[r2SCAN] NiZnGe (space group F-43m): a* − b* = 5
[r2SCAN] IrMgB (space group P6₂22): a* − b* = -1